Computed values

r²SCAN predicts that YPt2Si (space group Pnma) has a R(450 nm) of 48 %, a R(550 nm) of 51 %, a R(633 nm) of 50 % and a R(650 nm) of 50 %.
r²SCAN gives SrGa2Sn4 (space group Cmmm) a R(450 nm) of 69 %, a R(550 nm) of 70 %, a R(633 nm) of 71 % and a R(650 nm) of 71 %.